compound; system; functional; remark; smallest bonded Hf–O distance [angstrom]; length of the longest hafnium–oxygen bond [angstrom]; d(Hf–F_ads) [angstrom]
hydroxylated (001) face of monoclinic-phase HfO2 bearing 7.6 bridging OH groups per square nanometer; "surface Hf atom (bonded to 6 O, and to F of the adsorbate; 1.1 Å below the adsorbate-free surface's top heavy atom) beside reacted ClF3 (split into ClF2 (on Hf and O) and F (on Hf)), adsorbate coverage of 0.95 per nm²"; r2SCAN+rVV10; other products may be lower; 2.04; 2.28; 2.16